When ordered Cd0.8Zn0.2Se (I-4m2) is calculated with N12, the lowest zone-center optical phonon frequency (negative if imaginary) is -53.07 cm⁻¹. We ran DFT (LDA) on Ag2ZnGeTe4 (I-42m) and found that its lowest zone-center optical phonon frequency (negative if imaginary) is 34.52 cm⁻¹. When HfNi2Si2 (hafnium nickel silicide) (I4/mmm) is calculated with HSEsol, the lowest zone-center optical phonon frequency (negative if imaginary) is 147.1 cm⁻¹. When ordered Sr0.5Ca0.5Cd (Fm-3m) (in the SrCaAg2 lattice) is calculated with PET-MAD-S 1.6 (machine-learned potential), the lowest zone-center optical phonon frequency (negative if imaginary) is 75.35 cm⁻¹. When GaPSSe3 (P1) (in the GaAsSSe3 lattice) is calculated with PET-OMat-S+D3(BJ) (machine-learned potential), the lowest zone-center optical phonon frequency (negative if imaginary) is 53.31 cm⁻¹. We ran DFT (r2SCAN) on ordered Cd0.625Hg0.375S (P3m1) (-1% equibiaxial strain in (0001)) and found that its lowest zone-center optical phonon frequency (negative if imaginary) is 15.46 cm⁻¹. When ordered In0.25Ga0.75Sb0.25As0.75 (Amm2) (at a pressure of 0.5 GPa) is calculated with DFT (PBEsol), the lowest zone-center optical phonon frequency (negative if imaginary) is 43.34 cm⁻¹. When Ti2Se3 (titanium selenide) (R-3c) (+1% equibiaxial strain in (0001)) is calculated with GFN1-xTB (tight binding), the lowest zone-center optical phonon frequency (negative if imaginary) is 94.30 cm⁻¹.